Ba₂BiSbO₆ (No. 148), lattice parameters set to Sr₂BiSbO₆ values by r²SCAN (remark: without LO-TO splitting) -> highest Γ-point phonon frequency 740 cm⁻¹
SrZrF₆ (No. 225) by r²SCAN+SOC (remark: doubtful) -> m_h* (harmonic average over directions) 6.187 m0